| Compound | Symmetry | Case | Functional | Remark | Result |
|---|---|---|---|---|---|
| (110) Y2ZnIn surface | #123 | 7.6 Å thick film | LDA | doubtful: it includes the strain energy of another functional's geometry | surface energy per unit area 1.21 J m⁻² |
| CaVAs2O8 | #12 | - | HSEsol | - | maximum local spin moment 0.850 μ_B |